the aqueous cleavage of the Si-O bond of SiF3-OSn(OH)3 (a cluster model of a silicate of Sn) by acid hydrolysis with H3O⁺, 3 further explicit waters, etchant at 1 mol/L, associative path by r2SCAN-D4/SMD//B3LYP-D4 (remark: this method missed its lab check; the change with temperature is unreliable; a structure keeps a stray imaginary mode; the metal has fewer neighbors than in many solids, so may react far more easily than its film; the metal may hold too few waters; forms with a further bridge, which can be much lower, were left out) => log₁₀(k_TST/s⁻¹) per bond (80 °C, [etchant] = 1 M) 7.6, log₁₀(k_TST/s⁻¹) per bond (160 °C, [etchant] = 1 M) 8.3
BN (space group F-43m), interstitial Ag, in the lowest form on its migration path by DFT-r2SCAN (remark: not checked against measurements) => algebraically smallest eigenvalue of Pij, the elastic dipole tensor, in the 0 charge state (positive if the crystal expands) 43.5 eV, P2 (q = 0), elastic dipole tensor eigenvalue with P1 ≤ P2 ≤ P3 (positive for expansion) 57.7 eV, largest eigenvalue of the defect force-dipole tensor at charge 0 (positive when the defect expands the lattice) 79.2 eV
hydroxylated m-HfO2(001) slab with 7.6 bridge-bonded OH per nm² of surface, C atom (bonded to H, N and C; one of 2 alike) of intact adsorbed pyridine, coverage 0.95 per nm² by r2SCAN+rVV10 => interatomic distance between bonded C and H atoms 1.08 Å, interatomic distance between bonded C and N atoms 1.34 Å, carbon–carbon bond length 1.39 Å, height relative to the topmost heavy atom of the surface before adsorption 1.5 Å
4H-SiC (space group P63mc), interstitial Au, 4H polytype, charge -1, on the Si site with 4 C at 1.88 to 1.89 Å, atom: C with 3 Si at 1.81 to 1.82 Å and 1 Au at 2.07 Å, 2.1 Å from the defect by PBEsol ΔSCF on r2SCAN geometries (remark: such values missed their lab check) => ΔEB(C 1s) relative to the same site in the perfect lattice -1.12 eV, C 1s XPS chemical shift vs. the mean of all carbon sites in the defect-free crystal -1.14 eV
reaction CH2CCHCHCHCHCC* → CCHCHCHCHCC* + CH2* on Al/Cu-terminated θ-CuAl2(101) by RPBE//rev-vdW-DF2 (remark: a much lower path may exist) => ETS − EIS, with the adsorbed reactant as initial state 1.15 eV
amorphous In-Ga-Zn-O (In:Ga:Zn = 3:1:2), O atom (neighbours Zn at 1.92 Å (which has 4 O), Ga at 1.92 Å (5 O), In at 2.05 Å (6 O)), defect-free, quenched sample 5, 1 eV broadening, energy scale calibrated to ZnO's measured peak by r2SCAN with a full core hole (remark: not checked against measurements; a learned potential made the glass) => X-ray absorption cross-section σ at O K-edge peak 1 of 3 0.94 Mb, cross section at the 2nd of 3 maxima in the O K-edge NEXAFS 0.74 Mb, oxygen K-edge X-ray absorption cross section at peak 3 of 3 0.73 Mb
amorphous In-Ga-Zn-O (In:Ga:Zn = 1:3:6), Zn atom (bonded to 4 O; 3.42 Å from the defect) (the higher in coupling of 2 such) at an O vacancy with one H 2.5 Å away (charge -1; as H on metal; the missing O was bonded to 1 Ga and 2 Zn; the metals nearest to the vacant site are Zn at 1.3 Å, Ga at 1.7 Å, Ga at 2.8 Å, Zn at 2.9 Å and Zn at 3.4 Å) by LAK on r2SCAN geometries (remark: such values missed their lab check; a learned potential made the glass; metals trap two of the electrons, and in HSE06 such forms are almost never as stable as charge +1) => zinc-67 quadrupolar coupling C_Q 21.6 MHz
alpha-Al2O3 (space group R-3c), Pd_Al, charge -2, spin 1/2, about C1 symmetry, nucleus: O with 3 Al at 1.78 to 1.88 Å and 1 Pd at 2.41 Å, 2.41 Å from the atom with the most spin by DD-PBE0 on HSE06 geometries => ¹⁷O isotropic hyperfine coupling constant -12.6 MHz, A_dip(¹⁷O) (A∥ = A_iso + 2A_dip) -3.52 MHz, ¹⁷O quadrupole coupling constant 3.10 MHz, net unpaired spin inside the atomic Voronoi polyhedron 0.017 electrons